anatase-type TiO2 with Ti-site co-doping by 2 Mg and 4 Ta per 12 formula units, stress-free P-1 cell, most stable atomic arrangement found, axes from the ideal anatase lattice (a ≤ b), evaluated for a single domain at 0 K with strain clamped by PBEsol (remark: the same calculation in r2SCAN+rVV10 missed its lab check) → mean static dielectric constant ε0 36.8, static k-value in the a direction 49.4, b-axis static dielectric constant 41.0, c-axis static dielectric constant 20.1
fluorinated monoclinic HfO2(-111), with 18.3 F per nm², surface Hf atom (bonded to 5 F, and to F of the adsorbate; 0.1 Å above the adsorbate-free surface's top heavy atom) beside reacted F2 (split into 2 × F (on Hf)), coverage 0.76 per nm² by r2SCAN on r2SCAN+rVV10 geometries (remark: the surface is metastable, as it has a lower form; other products may be lower) → Hf Bader charge (ground state) 2.79 e, Bader charge on core-ionised Hf, counting the hole's positive charge 3.06 e
non-defect O atom near the interface of a-InGa3Zn2O8 with an a-HfO2 overlayer, 2.0 Å into the amorphous HfO2 from interface 1, total charge +1, reaction: O-H → H on another O, sought towards the channel's middle by HISS + transition-state theory with a kT/h prefactor (remark: one path at one site in one model; the products have a lower arrangement; not checked against measurements) → log10 of the ZPE-corrected reverse rate constant in s⁻¹ at 125 °C 2.7, log10 of the ZPE-corrected reverse rate constant in s⁻¹ at 400 °C 7.1
tetragonal MoSi2 (molybdenum disilicide) [I4/mmm], Li on the Mo site (Li_Mo) by optB86b-vdW on r2SCAN geometries (remark: not checked against measurements; may not be converged with the cell's size) → dissolution energy of Li with elemental bulk Li and Mo as reference states 2.56 eV
amorphous In-Ga-Zn-O (In:Ga:Zn = 2:1:3), Zn atom (bonded to 4 O; 3.49 Å from the defect) at interstitial H (charge -1; as a hydroxyl; nearest metals Zn at 2.5 Å, Zn at 2.6 Å, In at 2.7 Å, In at 2.9 Å and Zn at 2.9 Å) by LAK on r2SCAN geometries (remark: such values missed their lab check; a learned potential made the glass; it may ionize in a larger cell; metals trap two of the electrons, and in HSE06 such forms are almost never as stable as charge +1) → C_Q(⁶⁷Zn) 22.9 MHz
gaseous WS2, name: tungsten disulfide by B2GP-PLYP-D3(BJ)//ωB97X-D3(BJ) (remark: not checked against measurements; a ground state's spin is unsure) → vertical electron affinity (VEA) 2.03 eV, EA (adiabatic) 2.29 eV
diamond cubic silicon [Fd-3m], Se–vacancy complex (Se_Si–V_Si), charge +1, spin 1/2, about Cs symmetry, nucleus: Si with 4 Si at 2.35 to 2.36 Å, 5.92 Å from the atom with the most spin, mean of 2 alike by DD-PBE0 on HSE06 geometries (remark: the isotropic part lacks core polarization) → Si-29 contact hyperfine constant -11.1 MHz, ²⁹Si anisotropic hyperfine parameter b (with A∥ = a + 2b) -2.05 MHz
single Ge dopant replacing a host atom 4.0 Å under the Rh(110) surface by rev-vdW-DF2 (remark: this method missed its lab check on pure metals) → formation energy of substitutional Ge on the Rh site (referenced to the elemental solids) -0.76 eV, segregation energy ΔE_seg referenced to a like site 5.2 Å beneath the surface (negative values favour this site) -0.03 eV
α-cristobalite SiO2(101) with 4.9 single silanols per nm², P atom (in a molecule with no bond to the surface; bonded to 3 O and C) of intact adsorbed BuPO3H2, coverage 0.61 per nm² by HSE06 ΔSCF on r2SCAN+rVV10 geometries (remark: not checked against measurements) → core-level P 2p3/2 binding-energy shift (relative to P bonded to 3 O and C in gaseous BuPO3H2) -0.01 eV
cubic yttrium oxide [Ia-3], Al at an interstitial site (Al_i), optimal growth conditions for doping, Al at -0.19 eV on a chemical-potential scale where the pure element is 0 by r2SCAN with HSE06 band edges (remark: a lower state may be missing; an unsure finite-size correction; not checked against measurements) → formation energy at the VBM for charge state +3 -8.92 eV, formation energy (EF = Eg/2) -0.44 eV
CsHg2 [Imma], r2SCAN structure, axes a < b < c by r2SCAN + Boltzmann transport with a constant mean free path (remark: this method missed its lab check; the bands' parts of the mean Hall coefficient nearly cancel, so unequal scattering could change even its sign) → apparent carrier concentration from the magnitude of the mean Hall coefficient at 295 K 5.33 ×10²² cm⁻³, Hall mobility μH at 295 K per nanometer of mean free path 0.400 cm2/V·s
cubic cadmium telluride, Zn on the Cd site (Zn_Cd), charge state q = 0 by PBEsol (partly with r2SCAN force constants) + T-matrix (remark: not checked against measurements; a lower structure may have been missed; this charge state may not be the stable one) → resonance frequency for phonon scattering 1.6 THz
gas-phase dissociative electron attachment e⁻ + SiMe3(dmae) → SiMe2(dmae) + CH3⁻, dmae: 2-dimethylaminoethoxo by B2GP-PLYP-D3(BJ)//ωB97X-D3(BJ) (remark: not checked against measurements) → thermochemical threshold at 0 K 3.89 eV
amorphous InGaZnO4 with 6.9 OH per nm², C atom (bonded to 3 H and Si; one of 2 alike) of intact adsorbed SiMe2(NMe2)2, coverage 0.86 per nm² by r2SCAN on r2SCAN+rVV10 geometries (remark: one small patch, and a learned potential made the glass; the surface is metastable, as it has a lower form; a bond of the surface opens) → C Bader charge (ground state) -0.84 e, Bader charge on core-ionised C, counting the hole's positive charge -1.46 e, adsorbate Bader electron gain in the core-hole state (overstates charge transfer) 0.11, highest minus lowest initial-state C 1s core-level shift (CLS) among like atoms 0.28 eV
an isolated pair of neutral Zr and Cd atoms, lowest electronic state found, relative to the separate atoms by scalar-relativistic r2SCAN (remark: not checked against measurements) → interaction potential at an internuclear distance of 0.3 Å 11273.7 eV, interaction potential at an internuclear distance of 0.35 Å 7742.6 eV, interaction potential at an internuclear distance of 0.4 Å 5373.5 eV, interaction potential at an internuclear distance of 0.45 Å 3801.9 eV, interaction potential at an internuclear distance of 0.5 Å 2782.9 eV, interaction potential at an internuclear distance of 0.6 Å 1599.5 eV
added Ti atom in a-Ru70Ta30, inserted into the largest voids, then relaxed, average over sites by RPBE on r2SCAN geometries (remark: not checked against measurements; a learned potential made the glass) → solution energy with bulk titanium as the reference state -0.74 eV
ZrO2 in the tetragonal P42/nmc structure with Nd replacing 6.25% of the cations, charge-balanced by vacancies on 1.56% of the O sites, 0% biaxial strain relative to the polar phase's (111) plane, lowest-energy orientation for this phase, one Zr30Nd2O63 SQS cell by r2SCAN+rVV10 (remark: this method missed its lab check; the tetragonal cell is distorted, and is tetragonal only on average) → mean static dielectric constant at fixed strain 43.8, zero-frequency out-of-plane permittivity, strain-clamped, with the fourfold axis roughly 55° from the film normal 45.7, ε_min^S (static, smallest principal value) 23.3, median principal value of the static relative permittivity tensor, constant strain 41.7, highest principal static k value at fixed strain 66.4
amorphous In-Ga-Zn-O (In:Ga:Zn = 3:1:2), 17 O atoms (those within 4 Å of the defect) at an O vacancy holding two H (charge 0; as two H on metals; the missing O was bonded to 1 In, 1 Ga and 2 Zn; nearest metals Zn at 1.9 Å, Ga at 1.9 Å, Zn at 2.2 Å, In at 2.8 Å and Ga at 3.4 Å) by r2SCAN (remark: not checked against measurements; a learned potential made the glass) → mean initial-state chemical shift in O 1s binding energy with respect to the same sites in the defect-free host -0.30 eV
bare rutile TiO2(110), surface Ti atom (bonded to 5 O, and to Cl of the adsorbate; 1.4 Å below the adsorbate-free surface's top heavy atom; one of 2 alike) beside the adsorbed product of the step MoO2Cl2 → MoO2Cl* + Cl*, coverage 0.87 per nm² by HSE06 ΔSCF on r2SCAN+rVV10 geometries (remark: its lab check passed, but had no case like this; the product may have lower forms; less sure, as electrons probably drifted into a level that the hole pulls down; less sure for a transition metal in a compound) → Ti 2p3/2 core-level shift with respect to the substrate line 0.11 eV
gaseous Sb(OH), name: hydroxoantimony by ωB97M-V//ωB97X-D3(BJ) (remark: not checked against measurements) → vertical ionization energy 8.05 eV, adiabatic ionization potential 7.93 eV, vertical electron affinity (VEA) 0.98 eV, EA (adiabatic) 1.09 eV, VDE of the anion 1.15 eV
glassy Ga2O3, O atom (of a hydroxyl; neighbours Ga at 1.89 Å (which has 4 O), Ga at 1.99 Å (5 O); H at 0.985 Å; 0.98 Å from the defect) at interstitial H (charge +1; as a hydroxyl; nearest metals Ga at 2.4 Å, Ga at 2.5 Å, Ga at 2.8 Å, Ga at 3.3 Å and Ga at 3.3 Å) by LAK ΔSCF on r2SCAN geometries (remark: a learned potential made the glass; includes a lasting rearrangement of the glass; without the cell's charged background, about 0.2 eV higher per unit of positive charge) → O 1s XPS binding energy shift vs. the mean over O atoms in the defect-free film 1.35 eV
MnP-type nickel monosilicide, vacancy-mediated B diffusion on the Si sublattice, path: the lowest for long-range travel along one line by PBEsol (remark: a rival form or path lies close; not checked against measurements) → ΔP_min, lowest principal value of the transition-state elastic dipole tensor less the orientational average of the ground-state one (P > 0 for expansion) -0.3 eV, intermediate principal value of the saddle-point elastic dipole tensor relative to the orientation-averaged ground state (positive = expansive) 4.6 eV, max. principal value of the migration dipole tensor, transition state minus orientational average of the ground state (> 0 for expansion) 6.1 eV
the gas-phase dissociation Rh(CO)(PF3) → Rh(CO) + PF3 by B2GP-PLYP-D3(BJ)//ωB97X-D3(BJ) (remark: not checked against measurements) → bond cleavage energy at 0 K 1.64 eV
amorphous Ga-Zn oxide (Ga:Zn = 1:1), O atom (bonded to 2 Ga and 2 Zn; 3.02 Å from the defect) at interstitial H (charge -1; as a hydroxyl; nearest metals Ga at 2.4 Å, Zn at 2.4 Å, Zn at 2.7 Å, Zn at 3.1 Å and Zn at 3.2 Å) by r2SCAN (remark: not checked against measurements; a learned potential made the glass; metals trap two of the electrons, and in HSE06 such forms are almost never as stable as charge +1; includes a lasting rearrangement of the glass; without the cell's charged background, about 0.2 eV higher per unit of positive charge; with the core hole its sign may differ) → initial-state O 1s binding energy relative to the average for oxygen in the defect-free film 0.04 eV, initial-state O 1s core-level binding energy shift relative to the same atom in the defect-free structure -0.10 eV